Calculations on Sc2ZnIn5 (space group Amm2) with r2SCAN meta-GGA yield a computed band gap of 0.0 eV. Calculations on Sc2HfAlN (space group No. 123) with r2SCAN meta-GGA yield a computed band gap of 0.0 eV.